Simulation summary

the aqueous cleavage of the Si-Si bond of SiH3-SiH3 (a cluster model of silicon) by HF2⁻, no further explicit waters, etchant at 1 mol/L, associative path / B3LYP-D4/C-PCM (remark: this method missed its lab check; B3LYP-D4 and ωB97M-V disagree, so the saddle may be misplaced; with so few waters the barrier may be far off) / G(top) − G(bottom) at 25 °C for the two points that set the ωB97M-V barrier 101.9 kJ/mol